A nearest-neighbor C$_{Si}$–C$_{i}$ pair in 4H-SiC (4H polytype, charge +1, spin 1/2, on the quasi-cubic site of Si, about Cs symmetry, nucleus: C with 1 C at 1.47 Å and 3 Si at 1.92 to 2.04 Å, 2.41 Å from the atom with the most spin) was studied in r2SCAN on HSE06 geometries, where its net spin on the atom (in its Voronoi cell) equals 0.023 electrons.

Within PBEsol on HSE06 geometries, the point defect Ag$_{i}$ in monoclinic HfO$_2$ (space group P2$_1$/c) (charge 0, spin 1/2, about C1 symmetry, nucleus: Ag with 3 O at 2.13 to 2.32 Å and 4 Hf at 2.57 to 2.83 Å, part of the defect and with the most spin) (remark: this charge is never the stable one) is found to have a net spin on the atom (in its Voronoi cell) of 0.207 electrons.